First-principles data

With r²SCAN+rVV10, we obtain for a Ba4HfAs4(100) slab in P4_2/nmc (outermost layer Ba (out of BaAs), subsurface As (out of BaAs) and Ba2HfAs2) an E_surf of 0.7 J/m². With r²SCAN with HSE06 band edges, we obtain for a C-on-O substitution in γ-BiBO (Wyckoff position 4e at (0.23, 0.58, 0.94)) an E(4+/3+) - E_VBM of 2.25 eV, an E_CBM - E(4+/3+) of 2.69 eV, an E(-/2-) - E_VBM of 2.87 eV and an E_CBM - E(-/2-) of 2.07 eV. Calculations on a Sn-on-In substitution complexed with a Li-on-Zn substitution in InGaZnO4 (indium gallium zinc oxide) in P2/m (ordered mixed crystal) with PBE0 yield a pairing energy (Li(Zn) (q = +1) + Sn(In) (q = +1) -> (Li(Zn)-Sn(In)) (q = +2), energy released on pairing) of -0.14 eV, a pairing energy (Li(Zn) (q = 0) + Sn(In) (q = +1) -> (Li(Zn)-Sn(In)) (q = +1), energy released on pairing) of -0.06 eV and a pairing energy (Li(Zn) (q = -1) + Sn(In) (q = +1) -> (Li(Zn)-Sn(In)) (q = 0), energy released on pairing) of 0.35 eV. Calculations on a random alloy of ZnSn0.5Ge0.5As2 in I-42d with r²SCAN+rVV10 yield a volume of 24 Å³/atom.